CaRh₂B₂ in Fddd, orthorhombic, (010) facet, film 4.6 angstroms in thickness by PBEsol+DMFT → max. long-lived d moment (PM state) 0.046 μB, largest unscreened (instantaneous) d-shell local moment 1.196 μB, quasiparticle mass enhancement 1.040
W3VS5Se3 in P3m1 by PBEsol+DMFT → max. long-lived d moment (PM state) 0.514 μB, largest unscreened (instantaneous) d-shell local moment 1.843 μB